- HfTaNbC3 (P3m1), +2.4% biaxial strain in the (11-20) plane: PBEsol DOS near E<sub>F</sub> (about ±0.2 eV) 0.304 states/eV per atom, directionally averaged bare plasma frequency 5.661 eV, direction-averaged resistivity scaling figure of merit (ρ<sub>0λ</sub>) 11.17 10⁻¹⁶ Ω m², E(ε) − E(0) 24.77 meV atom⁻¹, direction-averaged in-plane stress σ<sub>ip</sub> (positive for tension) 14.24 GPa
- MgCdZn<sub>3</sub>O<sub>5</sub> (Imm2, #44): SevenNet-l3i5 (machine-learned potential) VRH shear modulus G 34.21 GPa, polycrystalline Young's modulus (Hill) 93.78 GPa, polycrystalline Poisson's ratio ν (Hill average) 0.371, isotropic aggregate V<sub>P</sub> 5.659 km/s, v<sub>t</sub> (polycrystal) 2.566 km/s, elastic-constant Debye temperature T<sub>D</sub> 364.5 K
- Sc<sub>2</sub>Cu<sub>3</sub>RhSi<sub>4</sub> (C222, #21): PBEsol V/N 14.5 Å3/atom
- RbHgAlF6 (P312): HISS+SOC c<sub>33</sub> 29.39 GPa, c<sub>44</sub> 11.39 GPa, polycrystalline Poisson's ratio ν (Hill average) 0.337, isotropic aggregate V<sub>P</sub> 3.326 km/s, v<sub>t</sub> (polycrystal) 1.650 km/s, elastic-constant Debye temperature T<sub>D</sub> 211.7 K